Computed values

At the DFT-r2SCAN level, LaGeBO5 (P31) (at 300 K) shows a cubic force at classical thermal amplitudes (% of harmonic) of 14, a Γ_4ph as a percentage of Γ_total for heat-carrying phonons of 9 and a Wigner coherence term as a percentage of total κL of 14.
According to DFT-r2SCAN, Pt₃Te₂ (R32, #155) has a resistivity ρa at T = 300 K of 21 uOhm cm and a ρc(300 K) of 23 uOhm cm.
At the r²SCAN and r²SCAN+rVV10 level, BaSrMgAsP (Cmc2₁, #36) shows an index of refraction for a-polarized light of 2.752, a refractive index for polarisation parallel to the b-axis of 2.733 and a refractive index nc (E ∥ c) of 2.731.
According to DFT-r2SCAN, Nd2Pt2O7 (Fd-3m) has a 1D u_rms(Nd) at 298 K of 0.071 Å, a 1D u_rms(Pt) at 298 K of 0.048 Å and a 1D u_rms(O) at 298 K of 0.071 Å.
According to r²SCAN+rVV10, Ba3SeS2 (P-3m1) (remark: without LO-TO splitting) has a highest phonon wavenumber at q = 0 (without LO–TO splitting) of 234 1/cm.
According to DFT-r2SCAN, Cu₂InGaSe₄ (I4̄, #82) has a static εr of 13.3.
According to DFT-r2SCAN, Sr₂B₂O₅ (P2₁/c, #14) (300 K) has a cubic force at classical thermal amplitudes (% of harmonic) of 14, a Γ_4ph as a percentage of Γ_total for heat-carrying phonons of 15 and a Wigner coherence term as a percentage of total κL of 17.
According to DFT-r2SCAN, L12 MnZn3 (Pm-3m) has a Mn phonon band center of 183 1/cm and a Zn phonon band center of 146 1/cm.
At the HSE06 + SOC level, Na3AlAs2 (Ibam) shows an undoped conductivity σ divided by scattering time τ at 900 K of 0.00038 ×10¹⁸ per Ω m s.
According to DFT-r2SCAN, V₂WO₈ (Cm, #8) has a C46 of 0.2 GPa.
At the HSE06 + SOC level, positive charge carriers (holes) in Ta₃Sb(PO₄)₆ (R3, #146) (remark: The holes are so heavy that they may hop rather than move in bands, which the calculation assumes) shows a 300 K Seebeck coefficient when doped to 1e+18 carriers per cubic centimeter of 721 μV K⁻¹, a 300 K Seebeck coefficient when doped to 1e+19 carriers per cubic centimeter of 522 μV K⁻¹, a 300 K Seebeck coefficient when doped to 1e+20 carriers per cubic centimeter of 323 μV K⁻¹ and a 300 K Seebeck coefficient when doped to 1e+21 carriers per cubic centimeter of 107 μV K⁻¹.
At the DFT-r2SCAN level, YScO2(O2) (Cm) shows a 1D u_rms(Y) at 298 K of 0.061 Å, a 1D u_rms(Sc) at 298 K of 0.065 Å and a 1D u_rms(O) at 298 K of 0.074 Å.